{"formula": "bare Si(100), with buckled dimers (p(2×2))", "case": "N atom (bonded to H and 2 C, and to Si of the surface) of intact adsorbed HNEtMe, coverage 0.85 per nm²", "xc": "PBEsol ΔSCF on r2SCAN+rVV10 geometries", "N 1s binding energy (referenced to the vacuum level of the adsorbate-free surface, calibrated to one measured line) [eV]": 406.16}